crystal; case; functional; remark; BE(O 1s) relative to E_vac of the surface prior to adsorption (single-line experimental calibration) [eV]; ΔE_B(O 1s) relative to the substrate line [eV]
hydroxylated (001) face of anatase-phase TiO₂ bearing 4.7 terminal OH groups per square nanometer; "surface O atom (bonded to Ti, and to Si of the adsorbate; accepting an H bond from O; 0.1 Å above the adsorbate-free surface's top heavy atom) beside the adsorbed product of the step O-H* + Si2Cl6 → O-Si(SiCl3)Cl2* + HCl (SiCl3 = trichlorosilyl), coverage 0.78 per nm²"; HSE06 ΔSCF on r2SCAN+rVV10 geometries; "its lab check passed, but had no case like this; the real surface's full reconstruction is left out; the product may have lower forms"; 536.76; 1.00